With ωB97M-V/SMD//B3LYP-D4, we obtain for the second transition state in the aqueous cleavage of the In-O bond of In(OH)2(H2O)-OGa(OH)2(H2O) (a cluster model of an oxide of In, Ga, Zn or Sn, such as IGZO or ITO) by HF with H3O⁺ (3 further explicit waters, etchant at 1 mol/L, its parts already together, a path on which the metal first binds the new group; at this point: In-O breaks) an In–O(leaving group) Wiberg bond index of 0.08, an IAO charge on the central In atom of 1.70 e and an intrinsic atomic orbital (IAO) charge of the departing oxygen of -0.88 e.
Calculations on the reaction Ru(tmm)(CO)3 → Ru(tmm)(CO)2* + CO* (Ru(tmm)(CO)3 = tricarbonyl(trimethylenemethane)ruthenium) at a full inhibitor layer of 1,3-dimethylimidazol-2-ylidene (bound by IMe → C5H7N2* + ½ H2; 3.4 per nm²) on bare Cu(111) surface (lateral cell area: 1.48 nm²) with r2SCAN+rVV10 (remark: an unconfirmed saddle) yield a reacting Ru-C distance at the transition state of 2.96 Å and a reacting C-Cu distance at the transition state of 3.69 Å.
With transition-state theory on rev-vdW-DF2//r2SCAN+rVV10, we obtain for the reaction O-H* + HfCl4 → O-HfCl3* + HCl at a full inhibitor layer of butanethiol (bound by BuSH + OH* → C4H9S* + H2O; 3.0 per nm²), less one molecule per cell, on hydroxylated (-111) surface of monoclinic ZrO2, with 4.5 bridging OH groups per nm² (supercell area 1.33 nm², p_gas = 10 Pa) (remark: not checked against measurements; from a constrained structure, not a true saddle; the products lie above the transition state; with estimated vibrations) an activation energy of the reaction from the adsorbed state, from the local Arrhenius slope at 250 °C of 0.75 eV, a log10 of the forward rate constant from the adsorbed state (s⁻¹) at 250 °C of 5.8 and a lg of the reactive collision probability at the surface at 250 °C of 0.0.
Calculations on an O atom (of a hydroxyl; neighbours Ga at 1.89 Å (which has 4 O), In at 2.13 Å (5 O); H at 0.977 Å; 0.98 Å from the defect) at interstitial H (charge -1; as a hydroxyl; nearest metals Ga at 2.4 Å, In at 2.6 Å, In at 2.7 Å, Zn at 3.3 Å and In at 3.6 Å) in In-Ga-Zn oxide (amorphous, 3:1:2 metal atomic ratio) with HSE06 on r2SCAN geometries (remark: such values missed their lab check; a learned potential made the glass; it may ionize in a larger cell; metals trap two of the electrons, and in HSE06 such forms are almost never as stable as charge +1) yield a ¹⁷O NMR quadrupolar coupling parameter C_Q of 7.88 MHz and an electric field gradient asymmetry parameter of 0.64.
Calculations on the 8-formula-unit anatase TiO2 cell containing 1 substitutional Bi_Ti and 1 interstitial H_i (most stable configuration found, cell and ions fully relaxed, P1 symmetry, ideal anatase axes (a ≤ b), single-domain response at fixed strain, T = 0 K) with LDA (remark: the same calculation in r2SCAN+rVV10 missed its lab check; the cell is polar, so this may be a frozen ferroelectric's response) yield a mean static relative permittivity of 34.1, a static dielectric constant along a of 41.4, an ε_b(0) of 33.9 and a c-axis static κ of 27.1.
Calculations on B on Si's site next to a vacancy of C in 4H-SiC in P63mc (4H polytype, charge +1, C3v symmetry, local vibrational mode: the only one, mostly of atoms other than the defect's B, 2-fold degenerate, in a phonon gap) with r²SCAN (remark: its lab check passed, but had no case like this) yield a Δω_harm (¹¹B→¹⁰B at defect B) of 2.0 1/cm.
Calculations on the reaction ZrCl* + F* + HCl(g) → ZrCl2* + HF(g) at a top Zr atom (originally bonded to 6 F) on amorphous ZrF4 model (lateral cell area of 1.39 nm²) with RPBE//r2SCAN+rVV10 (remark: not checked against measurements; a state may be metastable; one site of one small amorphous model) yield a reaction energy for uptake of the ligand of 0.65 eV.
With LAK on r2SCAN geometries, we obtain for germanium-doped InAs (F-43m) with a dopant concentration of 5.6×10²⁰ atoms/cm³ (3.12% of the arsenic replaced) (neutral dopants in a periodic supercell, lattice constants fixed at the undoped r2SCAN+rVV10 values, without SOC) (remark: not checked against measurements) a VBM energy of the doped crystal relative to the pristine VBM, after alignment at the host cores of 0.122 eV, a VBM spectral weight of 92 %, a germanium character of the valence band edge of 7.1 %, a ΔE_CBM (doped minus undoped, host cores aligned) of 0.075 eV, a fraction of spectral weight preserved at the conduction band edge of 99 % and a Ge contribution to the conduction band minimum of 1.4 %.
With r2SCAN+rVV10, we obtain for HfI4 adsorbed on bare Co(0001) (coverage 1.19 per nm², intact) a minimum I-Co distance between adsorbate I and surface Co of 2.67 Å, a minimum Hf-Co distance between adsorbate Hf and surface Co of 2.31 Å and a largest Hf-I bond length change, adsorbed minus free molecule of 0.392 Å.
Calculations on a Ga atom (neighbours O at 1.89, 1.92, 1.95 and 2.01 Å; H at 1.67 Å; nearest metal Ga at 3.00 Å; 1.67 Å from the defect) at interstitial H (charge -1; as H on metal; nearest metals Ga at 1.7 Å, Zn at 1.8 Å, Zn at 2.6 Å, In at 3.0 Å and Ga at 3.1 Å) in non-crystalline InGaZnO4 formed by cooling at 270 kelvin per picosecond with r²SCAN (remark: such values missed their lab check; a learned potential made the glass; usually not the lowest form at this charge) yield a nuclear quadrupole coupling constant C_Q of ⁷¹Ga of 19.5 MHz and an electric field gradient asymmetry parameter of 0.63.
Calculations on CH3CH2CH2CH2 surface species on a CoSi2(111) slab with silicon termination with RPBE//rev-vdW-DF2 (remark: the same calculation in rev-vdW-DF2 missed its lab check) yield a formation energy with CH4(g) and H2(g) as reference states of 2.94 eV.
Calculations on substitutional defect Hf_W in an unsupported 2H-WS2 sheet one monolayer thick with HSE06 (remark: not checked against measurements) yield an E^f[D^0] with hcp Hf and bcc W as reservoirs of -0.29 eV.
With r2SCAN ΔSCF, we obtain for substitutional Cl on the As site in GaAs (charge +2, atom: Ga with 3 As at 2.41 Å and 1 Cl at 2.77 Å, 2.8 Å from the defect) (remark: such values missed their lab check, which had only other elements; one k-point can split like atoms by about 0.3 eV) a Ga 2p core-level binding energy shift from the defect-free crystal of 1.01 eV, an initial-state Ga 2p binding-energy shift with respect to the pristine crystal of 0.96 eV and a screening contribution to the Ga 2p binding-energy shift with respect to the pristine crystal of 0.05 eV.
Calculations on the reaction Co(CH3CH(CH2)NC(CH3)NCH(CH3)CH3)(iPr-amd)* → Co(iPr-amd)* + CH3CH(CH2)NC(CH3)NCH(CH3)CH3* on Al/Co-terminated CoAl(110) (iPr-amd: N,N'-diisopropylacetamidinate) with RPBE//rev-vdW-DF2 (remark: this method puts whole depositions too far uphill; the program warned about an electronic state) yield an energy of reaction with all species adsorbed separately of -1.05 eV.
Calculations on the surface step Al(CH3)3F* + RuF4* → Al(CH3)2F* + Ru(CH3)F4* on the aluminum-terminated (100) face of RuAl with rev-vdW-DF2 (remark: this method missed its lab check; the barrier may be too low, as DFT didn't follow the whole path; only an estimate, as no saddle converged) yield an activation energy E_a (reference: reactants adsorbed separately) of 1.12 eV.
With scalar-relativistic CCSD(T), we obtain for a pair of neutral In and Bi atoms in vacuum (ΔE = E_pair − ΣE_atom, lowest electronic state identified) (remark: not checked against measurements; lacks spin-orbit coupling, which matters here) an interaction energy at a separation of 1.2 Å of 147.1 eV, an interaction energy at a separation of 1.3 Å of 94.85 eV, an interaction energy at a separation of 1.4 Å of 61.54 eV, an interaction energy at a separation of 1.5 Å of 40.07 eV, an interaction energy at a separation of 1.6 Å of 26.08 eV and an interaction energy at a separation of 1.8 Å of 10.72 eV.
Calculations on a 5-layer stack of WSe2 in AbA CaC BcB AbA BaB stacking (stacking listed bottom to top, anions in uppercase) with LDA (remark: not checked against measurements) yield a cell parameter a (kept at the isolated-layer value) of 3.252 Å, an electrostatic potential difference (vacuum above minus vacuum below) of 197.4 mV and a P_2D (out of plane, positive upward) of 1.748 pC/m.
Calculations on gaseous Ru(NMe2)3⁻ (singlet, anion of: tris(dimethylamido)ruthenium) with ωB97X-D3(BJ) yield a zero-point energy of 6.608 eV.
With harmonic transition-state theory on RPBE//rev-vdW-DF2, we obtain for Mo(NH2)I2(ad) → Mo(NH)I2(ad) + H(ad) on β-Mo2N(001) (Mo/N-terminated) (remark: the program warned about an electronic state) a log10(k_f/s⁻¹) at 200 °C of -1.7, a log10(k_f/s⁻¹) at 300 °C of 1.1, a log10(k_f/s⁻¹) at 400 °C of 3.0 and a log10(k_rev/s⁻¹) at 300 °C, per site at unit coverages of -1.3.
With r²SCAN, we obtain for an O atom (bonded to 1 Ga and 3 Zn; 2.99 Å from the defect) at an O vacancy (charge 0; the missing O was bonded to 1 In, 1 Ga and 2 Zn; nearest metals Ga at 1.7 Å, In at 1.9 Å, Zn at 2.0 Å, Zn at 2.6 Å and Ga at 2.8 Å) in In-Ga-Zn oxide (amorphous, 2:1:3 metal atomic ratio) (remark: such values missed their lab check; a learned potential made the glass; it may ionize in a larger cell; the sign means little, as η is near 1) a ¹⁷O NMR quadrupolar coupling parameter C_Q of 1.78 MHz and an electric field gradient asymmetry parameter of 0.96.
With HSE06-D3(BJ)//r2SCAN+rVV10, we obtain for the reaction N-H* + HfCp2Me2 → N-Hf(C5H5)2Me* + CH4 (HfCp2Me2 = bis(cyclopentadienyl)dimethylhafnium) at a full inhibitor layer of acetylacetone (enol) (bound by Hacac + NH2* → C5H7O2* + NH3; 3.4 per nm²), less one molecule per cell, on a-Si3N4 with 4.3 NH2/nm² and 4.3 NH/nm² (lateral cell area: 1.16 nm²) (remark: not checked against measurements; its edge-sharing tetrahedra may be unusually reactive; one patch of a glass that a learned potential made; the slab has a lower form) a TS energy relative to separated reactants of 2.03 eV, a transition-state energy relative to the adsorbed state of 2.83 eV, a ΔE‡ shift of the TS level by the inhibitor (inhibited − uninhibited, best site on each) of 2.10 eV, a reaction energy from the separated reactants to the adsorbed products of 0.57 eV and an overall energy change of reaction from isolated reactants to isolated products of -0.41 eV.
With ωB97M-V/SMD//B3LYP-D4, we obtain for the aqueous oxidation of the Si-H bond of Si(AsH2)(SiH3)(OH)-H (a cluster model of silicon with arsenic) by HO2⁻ (microsolvated by 3 additional H2O, c(etchant) = 1 mol/L, oxidation in multiple steps) (remark: this method missed its lab check; probably too high, as this functional overestimates saddles with a long O-O bond) a Gibbs free energy of TS2 (H–O bond formation, Si–H and O–O bond cleavage) relative to the separated reactants at 25 °C of 64.1 kJ mol⁻¹.
With rev-vdW-DF2, we obtain for pseudomorphic tantalum on vanadium (100) (remark: the same calculation in r2SCAN+rVV10 missed its lab check on wetting) an energy change per atom on transferring metal from its unstrained bulk to monolayer 1 (negative when it wets) of 0.04 eV, a layer 2 addition energy per atom, relative to the equilibrium bulk metal of 0.36 eV, a layer 3 addition energy per atom, relative to the equilibrium bulk metal of 0.22 eV, an energy per unit area to cover the bare substrate with one monolayer taken from the bulk metal of 0.06 J m-2, an E_b(1 ML) = (E_slab + N E_atom − E_ML/slab)/N of 8.22 eV and a first-monolayer subsurface energy relative to the surface overlayer, per atom (negative if burial is favoured) of 0.43 eV.
Calculations on Si-doped wurtzite AlN with Si on 6.25% of cation sites and charge-compensating vacancies on 2.08% of cation sites ((0001) film, +1% biaxial strain, one Al44Si3N48 SQS, single-domain) with r2SCAN+rVV10 (remark: this method missed its lab check) yield an effective piezoelectric coefficient d33,f of a clamped film along the film normal of 4.93 pm/V.